Simulation summary

Within r2SCAN + transition-state theory, H_i in a-Ga-Zn-O (Ga:Zn = 1:2) (156-atom sample no. 3) (remark: a learned potential made the glass; the activation energy is too high, to judge by measurements) is found to have a log10 of the defect's diffusivity in cm²/s (charge +1, at 100 °C) of -17.2.
H interstitial in amorphous In-Ga-Zn-O (In:Ga:Zn = 1:1:2) (162-atom sample no. 8) was studied in r2SCAN + transition-state theory (remark: a learned potential made the glass; the activation energy is too high, to judge by measurements), where its log10 of the defect's diffusivity in cm²/s (at 100 °C, Fermi level at the conduction band minimum, with trapping at charge -1) equals -15.7, its log10 of the defect's diffusivity in cm²/s (at 200 °C, Fermi level at the conduction band minimum, with trapping at charge -1) equals -12.7 and its log10 of the defect's diffusivity in cm²/s (at 300 °C, Fermi level at the conduction band minimum, with trapping at charge -1) equals -10.8.